At the DFT-PBEsol level, a (110)-oriented surface of Sc-Pd-Cu compound Sc8PdCu2 (C2/m, No. 12) (d_slab = 4.5 Å) shows a DOS within ~0.2 eV of E_F of 1.773 states/eV per atom.
At the DFT-PBEsol level, LaPdAgSn2 (P4/nmm) shows a DOS within ~0.2 eV of E_F of 0.424 states/eV per atom, a G_H of 30.61 GPa, a VRH Young's modulus of 82.69 GPa, a C11 of 134.6 GPa, a C12 of 54.64 GPa and a C13 of 82.21 GPa.